Computed values

[DD-RSH-CAM + a hydrogenic model with r2SCAN's band mass] As₂Se₃ (arsenic triselenide) (C2/m, no. 12), Mg in an interstitial position (Mgᵢ) (remark: a lower state may be missing; this method missed its lab check): transition level above valence band (+2/+1) = 0.94 eV, transition level below conduction band (+2/+1) = 0.00 eV, transition level above valence band (+1/0) = 0.94 eV, transition level below conduction band (+1/0) = 0.00 eV
[HSE06 on r2SCAN geometries] a-GaZnO (Ga:Zn = 1:2), O atom (bonded to 1 Ga and 3 Zn; 3.29 Å from the defect) at interstitial H (charge +1; as a hydroxyl; nearest metals Zn at 2.3 Å, Zn at 2.4 Å, Ga at 2.5 Å, Zn at 2.5 Å and Zn at 2.5 Å) (remark: such values missed their lab check; a learned potential made the glass): quadrupole coupling C_Q of ¹⁷O = -2.75 MHz
[r2SCAN on HSE06 geometries] α-alumina, Ca-Hf pair (CaAl–HfAl), charge -1, spin 1/2, about C3 symmetry, nucleus: Al with 6 O at 1.81 to 2.01 Å, 2.9 Å from the atom with the most spin, mean of 3 alike: quadrupole coupling eQVzz/h of ²⁷Al = 4.44 MHz, net spin on the atom (in its Voronoi cell) = 0.003 electrons
[RPBE//r2SCAN+rVV10] otherwise clean GaAs(001)-β2(2×4), reaction SiH3* → SiH2* + H* (decomposition of an adsorbed fragment; the group's H moves to a surface As atom that is three or more bonds from its site, and its Si atom bonds to a surface Ga atom that is two bonds from its site) at a threefold atom at the trench's edge and the dimer atom that it bears (Ga-SiH3 and As-H), 2.55 nm² cell (remark: r2SCAN+rVV10 missed its lab check on barriers): activation barrier = 1.72 eV, reverse barrier = 0.71 eV
[r2SCAN on r2SCAN+rVV10 geometries] γ-InSe in space group R3m with Cl on 3.12% of its Se sites, N(Cl) = 5.3×10²⁰ cm⁻³, bulk layered crystal, periodic array of neutral dopants, site beside 3 In (in its layer's upper half, along z), at the undoped r2SCAN+rVV10 lattice (remark: not checked against measurements): change from spin-orbit coupling in the Fermi level's depth in the band (undoped host with as many electrons in rigid bands) = -0.004 eV
[RPBE//rev-vdW-DF2] H atom on Ni-terminated δ-Ni₂Si(100) with axes b < a < c and a precoverage of 5.7 Cl atoms nm⁻², supercell area of 1.05 nm² (remark: the same calculation in rev-vdW-DF2 missed its lab check on clean surfaces): formation energy (against H2(g)) = -0.15 eV, change in adsorption energy from the clean surface (positive if weaker) = 0.03 eV
[optB86b-vdW on r2SCAN geometries] V₂AlC (vanadium aluminum carbide) (P6₃/mmc, no. 194), vacancy-assisted Cd migration, occupying the Al lattice site, associated with a missing Al atom (remark: not checked against measurements): solute-vacancy binding energy (positive if they attract) = 0.01 eV
[r2SCAN+rVV10] Pt(MeCp)Me3 adsorbed on Ge(100)-(2×1), with one Cl on each dimer atom, non-dissociative adsorption, θ = 0.78 nm⁻²: deformation energy of the surface = 0.00 eV, deformation energy of the adsorbate = 0.01 eV, interaction energy of the deformed adsorbate and surface = -0.51 eV, nonlocal dispersion term of the adsorption energy = -0.37 eV
[r2SCAN] WSi₂ (tungsten disilicide) (I4/mmm, no. 139), C11b structure, uniaxial tension along [111], all other stress components relaxed: transverse strain (perpendicular to the load and to [1-10], at 1% tensile strain) = -0.2 %, transverse strain (perpendicular to the load and to [1-10], at 2.5% tensile strain) = -0.4 %, transverse strain (perpendicular to the load and to [1-10], at 5% tensile strain) = -0.6 %, transverse strain (perpendicular to the load and to [1-10], at 7.5% tensile strain) = -0.8 %, transverse strain (perpendicular to the load and to [1-10], at 10% tensile strain) = -1.1 %
[r2SCAN] amorphous Ga-Zn oxide (Ga:Zn = 5:1), O atom (bonded to 3 Ga; 3.92 Å from the defect) at an O vacancy holding two H (charge 0; as two H on metals; the missing O was bonded to 3 Ga; nearest metals Ga at 1.9 Å, Ga at 2.1 Å, Ga at 2.6 Å, Ga at 3.0 Å and Ga at 3.4 Å) (remark: such values missed their lab check; a learned potential made the glass): quadrupole coupling C_Q of ¹⁷O = 5.60 MHz, field-gradient asymmetry η = 0.41
[rev-vdW-DF2] pristine RuAl(110), ordered monolayer of the thiol C12H10S (R-SH → RS* + ½ H2, R = biphenyl-4-yl), coverage 3.19 molecules nm⁻², 2 per surface cell (remark: this kind of calculation missed its lab check; r2SCAN+rVV10's magnetism here may be an artefact; such tilts were far too large; a ring has leant over, and binds through its carbons): mean tilt of the tails from the surface normal = 47.5 degrees
[r2SCAN+rVV10] β-Ga₂O₃(010) slab hydroxylated with 5.8 terminal and 5.8 bridging OH per nm², reaction O-H* + Sn(NMe2)4 → O-Sn(NMe2)3* + HNMe2 (first ligand exchange), cell area 1.37 nm²: length of the new Sn-O bond in the product = 1.96 Å
[r2SCAN] amorphous multicomponent oxide with In, Ga and Zn cations in a mole ratio of 1:2:1, O atom (bonded to 1 In, 2 Ga and 1 Zn at 1.88 to 2.18 Å), quenched, defect-free, sample ID 8 (remark: such values missed their lab check; a learned potential made the glass): quadrupole coupling C_Q of ¹⁷O = 3.67 MHz, field-gradient asymmetry η = 0.41
[PBEsol] α-cristobalite SiO₂(101) surface with 4.9 single silanol groups per nm², band of the Si-O stretch of O bonded to Hf and Si (one mode per cell) at the reacting site after the step Hf-O-H* + GaMe3 → Hf-O-GaMe2* + CH4 (earlier: HfCl4 binds at O-H and loses Cl as HCl, then H2O replaces the grafted group's Cl with OH, releasing HCl (three times)), 1.6 nm² surface cell (remark: such values missed their lab check in r2SCAN+rVV10; the product may have lower forms): harmonic wavenumber = 1013 cm-1
[HSE06 on r2SCAN geometries] amorphous In-Ga oxide (In:Ga = 1:5), O atom (bonded to 3 Ga; 2.84 Å from the defect) at an O vacancy with one H 3.2 Å away (charge -1; as H on metal; the missing O was bonded to 3 Ga; the metals nearest to the vacant site are Ga at 1.6 Å, In at 1.8 Å, Ga at 2.1 Å, Ga at 3.1 Å and Ga at 3.4 Å) (remark: such values missed their lab check; a learned potential made the glass; metals trap two of the electrons, and in HSE06 such forms are almost never as stable as charge +1): quadrupole coupling C_Q of ¹⁷O = 6.84 MHz
[ωB97M-V/C-PCM//B3LYP-D4] water-induced In–N bond scission in aqueous InF₂(H₂O)-NHIn(OH)₂(H₂O) (a molecular model of InN), hydrolyzed in pure water, 3 more waters included explicitly (remark: this method missed its lab check; includes the metal's uptake of water; the metal may hold too few waters; forms with a further bridge, which can be much lower, were left out): Gibbs energy of the reactant complex relative to the separated reactants (25 °C) = -79.6 kJ/mol, Gibbs energy of the transition state relative to the separated reactants (In-N breaks and H transfer, 25 °C) = -9.0 kJ/mol, Gibbs energy of the product complex relative to the separated reactants (25 °C) = -91.7 kJ/mol
[BEEF-vdW on rev-vdW-DF2 geometries] bare Ag(111), ordered monolayer of the sulfonic acid C12H26O3S (R-SO3H → RSO3* + ½ H2, R = dodecyl) (remark: this kind of calculation missed its lab check): packing density with the lowest energy per molecule (out of 3.47, 3.97 and 4.63) = 3.97 molecules/nm²
[PBEsol on HSE06 geometries] monoclinic zirconia, Ti-vacancy pair (TiZr–VO), defect charge +1, S = 1/2, O position (3 × Zr, d_avg = 2.09 Å), ~C1 point symmetry: net spin on all the O atoms = 0.15 electrons, net spin on all the Ti atoms = 0.73 electrons, net spin on all the Zr atoms = 0.12 electrons
[DLPNO-CCSD(T)/CBS//B3LYP-D4 plus ωB97M-V/SMD solvation with no outer waters and a literature proton hydration energy] loss of H⁺ from the neutral complex [Ge(C₂O₄)₂(H₂O)₂] to give [Ge(C₂O₄)₂(OH)(H₂O)]⁻ in water, ligand, in any protonation state: oxalate (remark: the same calculation in ωB97M-V/SMD missed its lab check; the method's mean absolute error on like measurements is 4.4 log units): pKa at 25 °C = -7.5
[r2SCAN-D4/SMD//B3LYP-D4] the aqueous cleavage of the Si-O bond of Si(OH)2-O in the ring Si(OH)2O(SiH2O)3 (a cluster model of SiO2) by water (helped by NH3), 3 further explicit waters, etchant at 1 mol/L, associative path (remark: this method missed its lab check; the change with temperature is unreliable): log10 of the Eyring rate per bond in s⁻¹ (80 °C, 1 mol/L of etchant) = 3.0
[harmonic transition-state theory on r2SCAN+rVV10//rev-vdW-DF2] splitting of surface-bound (CH₃)₃CNH₂ into surface-bound (CH₃)₃CNH and one H adatom on Mo(110) with C6H5C2H5 preadsorbed at an areal density of 1.7 nm⁻², 1.75 nm² cell, PhEt: ethylbenzene (remark: the same calculation in rev-vdW-DF2 missed its lab check on clean surfaces' barriers; the barrier may be too high, as the path starts above the reactants' lowest state; the layer rearranges into a higher form than its reference, and a lower one may exist; the search may have missed a lower arrangement of the layer; any barrier to entering the layer is left out; may be too fast, as any rise to the separated fragments isn't counted): log10 of the reaction probability per collision from the gas (300 °C, if the layer doesn't block it) = -0.8
[RPBE//r2SCAN+rVV10] GaN(0001):Cl (3 Cl per 4 top Ga), reaction Ga* + Cl* + CF3COOH(g) → Ga(CF3COO)* + HCl(g) at a top Ga atom (originally bonded to 3 N and 2 Cl), 1.05 nm² supercell (remark: not checked against measurements; the polar slab has an unscreened field): reaction energy of the ligand's uptake = 0.12 eV
[r2SCAN] a-GaZnO (Ga:Zn = 2:1), O atom (bonded to 2 Ga and 1 Zn; 3.55 Å from the defect) at an O vacancy (charge +2; the missing O was bonded to 2 Ga and 1 Zn; nearest metals Ga at 1.9 Å, Ga at 2.1 Å, Zn at 2.5 Å, Ga at 3.4 Å and Ga at 3.5 Å) (remark: not checked against measurements; a learned potential made the glass; without the cell's charged background, about 0.2 eV higher per unit of positive charge; with the core hole its sign may differ): initial-state O 1s binding-energy shift (relative to its element's mean in the defect-free film) = 0.07 eV, initial-state O 1s binding-energy shift (relative to the same atom without the defect) = 0.23 eV
[r2SCAN] amorphous multicomponent oxide with In, Ga and Zn cations in a mole ratio of 3:1:2, O atom (of a hydroxyl; neighbours Zn at 1.92 Å (which has 4 O), Zn at 2.03 Å (5 O), Zn at 2.15 Å (4 O); H at 0.973 Å; 0.97 Å from the defect) at interstitial H (charge +1; as a hydroxyl; nearest metals Zn at 2.4 Å, Zn at 2.5 Å, Zn at 2.7 Å, Zn at 2.8 Å and Ga at 3.1 Å) (remark: not checked against measurements; a learned potential made the glass; without the cell's charged background, about 0.2 eV higher per unit of positive charge; with the core hole its sign may differ): initial-state O 1s binding-energy shift (relative to its element's mean in the defect-free film) = 0.96 eV, initial-state O 1s binding-energy shift (relative to the same atom without the defect) = 1.23 eV